Simulation summary

| Compound | Space group | System | Theory | Result |
|---|---|---|---|---|
| SiH2I2 + SiCl(CH3)3 → SiHClI2 + SiH(CH3)3 ligand-exchange transition state in the gas phase | - | singlet pathway | ωB97X-D3(BJ) | Si···H separation in the bond undergoing cleavage 1.53 Å; Mayer bond order of the breaking Si–H bond 0.60; Si···Cl separation in the bond undergoing cleavage 2.58 Å; Mayer bond order of the breaking Si–Cl bond 0.40; forming Si–Cl bond length 2.34 Å; forming-bond Si-Cl Mayer BO 0.69 |
| insertion channel of the gas-phase GeH2 + SiH3N(CH3)2 reaction leading to CH3N(CH3)SiH2GeH3 | - | - | ωB97X-D3(BJ) | d(Si-H) for the reacting bond of reactant 1 1.49 Å; Mayer bond index for the Si-H bond that reacts in the first reactant 0.95; atomic charge of Si in the first reactant from Hirshfeld population analysis 0.34 e |
| first transition state in the aqueous oxidation of the Si-H bond of SiH2(SiH3)-H (a cluster model of silicon) by H2O2 with HF | - | 3 further explicit waters, etchant at 1 mol/L, its parts already together, multistep oxidation; at this point: Si-F forms and 2 H transfers | B3LYP-D4/C-PCM | Si-H bond distance (bond to the leaving group) 1.482 Å; imag. freq. (abs. value) 151 1/cm; forming Si–F bond distance 2.221 Å; angle θ between the incipient bond and the bond to the leaving group (LG) 80 deg |
| second transition state in the aqueous oxidation of the Si-H bond of Si(SiH3)F2-H (a cluster model of silicon) by H2O2 with F⁻ | - | 3 further explicit waters, etchant at 1 mol/L, its parts already together, multistep oxidation; at this point: Si-F forms, H-O forms, Si-H breaks, O-O breaks and H transfer | B3LYP-D4/C-PCM | Si-H bond distance (bond to the leaving group) 1.590 Å; imag. freq. (abs. value) 717 1/cm |
| intermediate in the aqueous oxidation of the Si-H bond of SiF3-H by H2O2 with HCl | - | 3 further explicit waters, etchant at 1 mol/L, its parts already together, multistep oxidation; at this point: adduct | B3LYP-D4/C-PCM | Si-H bond distance (bond to the leaving group) 1.476 Å; length of the new Si-O bond 1.821 Å; angle θ between the newly formed bond and the bond to the leaving group (LG) 82 deg |
| the intermediate in the aqueous cleavage of the Si-H bond of Si(SiH3)3-H (a cluster model of silicon) by OH⁻ | - | 1 further explicit water, etchant at 1 mol/L, associative path; at this point: adduct | B3LYP-D4/C-PCM | Si-H bond distance (bond to the leaving group) 1.491 Å; length of the new Si-O bond 1.779 Å; angle θ between the newly formed bond and the bond to the leaving group (LG) 97 deg |
| SiHI2NH2 + NH3 → SiI2(NH2)2 + H2 protolysis transition state in the gas phase | - | singlet pathway | ωB97X-D3(BJ) | Si···H separation in the bond undergoing cleavage 1.81 Å; Mayer bond order of the breaking Si–H bond 0.49; H···N separation in the bond undergoing cleavage 1.28 Å; Mayer bond order of the breaking H–N bond 0.40; forming Si–N bond length 1.84 Å; forming-bond Si-N Mayer BO 0.85 |
| second intermediate in the aqueous cleavage of the Si-H bond of Si(CH3)3-H (a cluster model of hydrogen-rich SiC or SiCO) by OH⁻ | - | 3 further explicit waters, etchant at 1 mol/L, associative path; at this point: with the bond broken and a new group on the center | B3LYP-D4/C-PCM | Si-H bond distance (bond to the leaving group) 3.531 Å; length of the new Si-O bond 1.674 Å; angle θ between the newly formed bond and the bond to the leaving group (LG) 38 deg |
| the first transition state in the aqueous cleavage of the Si-H bond of SiH(OH)2-H by HF | - | 3 further explicit waters, etchant at 1 mol/L, associative path; at this point: Si-F forms and 2 H transfers | B3LYP-D4/C-PCM | Si-H bond distance (bond to the leaving group) 1.482 Å; imag. freq. (abs. value) 477 1/cm; forming Si–F bond distance 1.915 Å; angle θ between the incipient bond and the bond to the leaving group (LG) 84 deg |
| gas-phase conversion of the N,N'-dimethylacetamidinate complex Rh(Me-amd)(CO)2 to RhH(Me-amd)(SiHCl2)(CO)2 by oxidative addition of SiH2Cl2 | - | Me-amd: N,N'-dimethylacetamidinate | ωB97X-D3(BJ) | silicon–hydrogen distance across the broken bond in the product 2.48 Å; product Mayer bond order for the broken silicon–hydrogen bond 0.08; length of the newly formed Rh–Si bond in the product 2.29 Å; MBO(Rh–Si) for the new bond in the product 0.86; length of the newly formed Rh–H bond in the product 1.57 Å; MBO(Rh–H) for the new bond in the product 0.82 |
| the reactant complex of the gas-phase protolysis SiH(N(CH3)2)(OH)2 + H2O → Si(N(CH3)2)(OH)3 + H2 | - | singlet | ωB97X-D3(BJ) | Si-H bond length (bond that breaks during the reaction) 1.48 Å; MBO of the Si–H bond that breaks in the reaction 0.95; H-O bond length (bond that breaks during the reaction) 0.97 Å; MBO of the H–O bond that breaks in the reaction 0.97; separation of the silicon and oxygen atoms between which the reaction forms a bond 3.51 Å; Mayer bond order of the new Si–O bond made by the reaction 0.03 |
| the transition state in the aqueous cleavage of the Si-H bond of Si(SiH3)3-H (a cluster model of silicon) by water | - | no further explicit waters, etchant at 1 mol/L, direct path with no adduct; at this point: Si-O forms, Si-H breaks and H transfer | B3LYP-D4/C-PCM | Si-H bond distance (bond to the leaving group) 1.916 Å; imag. freq. (abs. value) 1255 1/cm; forming Si–O bond distance 1.857 Å; angle θ between the incipient bond and the bond to the leaving group (LG) 68 deg |
| Ru | P63/mmc | pair of substitutional silicon (replacing ruthenium) and interstitial hydrogen atoms, supercell size: 96 sites | DFT-r2SCAN | Si–H interatomic distance (most energetically favourable geometry identified) 3.30 Å |
| second transition state in the aqueous oxidation of the Si-H bond of Si(SiH3)2(OH)-H (a cluster model of silicon) by H2O2 with NH3 | - | 3 further explicit waters, etchant at 1 mol/L, its parts already together, multistep oxidation; at this point: H-O forms, Si-H breaks and O-O breaks | B3LYP-D4/C-PCM | Si-H bond distance (bond to the leaving group) 1.574 Å; imag. freq. (abs. value) 577 1/cm |
| product complex of the gas-phase ligand exchange SiH(N(CH3)2)3 + Zn(C2H5)2 → Si(CH2CH3)(N(CH3)2)3 + ZnH(C2H5) | - | singlet state | ωB97X-D3(BJ) | Si-H bond length (bond that breaks during the reaction) 3.28 Å; MBO of the Si–H bond that breaks in the reaction 0.02; Zn-C bond length (bond that breaks during the reaction) 3.81 Å; MBO of the Zn–C bond that breaks in the reaction 0.00; separation of the silicon and carbon atoms between which the reaction forms a bond 1.87 Å; Mayer bond order of the new Si–C bond made by the reaction 1.18 |
| transition state in the aqueous oxidation of the Si-H bond of SiH3-H by H2O2 with HF | - | 3 further explicit waters, etchant at 1 mol/L, its parts already together, one-step oxidation; at this point: Si-O forms, H-O forms, Si-H breaks, O-O breaks and 4 H transfers | B3LYP-D4/C-PCM | Si-H bond distance (bond to the leaving group) 1.555 Å; imag. freq. (abs. value) 654 1/cm; forming Si–O bond distance 1.870 Å; angle θ between the incipient bond and the bond to the leaving group (LG) 62 deg |
| vapor-phase conversion of Ir(CH2CHCH2)(CO)2 into IrH(CH2CHCH2)(SiH3)(CO)2 via SiH4 oxidative addition | - | - | ωB97X-D3(BJ) | silicon–hydrogen distance across the broken bond in the product 2.53 Å; product Mayer bond order for the broken silicon–hydrogen bond 0.11; length of the newly formed Ir–Si bond in the product 2.38 Å; MBO(Ir–Si) for the new bond in the product 0.78; length of the newly formed Ir–H bond in the product 1.62 Å; MBO(Ir–H) for the new bond in the product 0.75 |
| pre-reactive complex for the oxidative addition reaction RhCl3 + SiHCl3 → RhH(SiCl3)Cl3 in the gas phase | - | singlet state | ωB97X-D3(BJ) | Si-H bond length (bond that breaks during the reaction) 1.46 Å; MBO of the Si–H bond that breaks in the reaction 0.95; separation of the rhodium and silicon atoms between which the reaction forms a bond 3.08 Å; Mayer bond order of the new Rh–Si bond made by the reaction 0.05; separation of the rhodium and hydrogen atoms between which the reaction forms a bond 3.75 Å; Mayer bond order of the new Rh–H bond made by the reaction 0.00 |
| SiH(N(CH3)2)3(g) + SiH2Cl2(g) → SiCl(N(CH3)2)3(g) + SiH3Cl(g) | - | - | ωB97X-D3(BJ) | d(Si-H) for the reacting bond of reactant 1 1.49 Å; Mayer bond index for the Si-H bond that reacts in the first reactant 0.97; atomic charge of Si in the first reactant from Hirshfeld population analysis 0.41 e; Si–Cl bond length (reacting bond, second reactant) 2.04 Å; Mayer bond index for the Si-Cl bond that reacts in the second reactant 1.18; net atomic charge of Si in the second reactant from Hirshfeld analysis 0.35 e |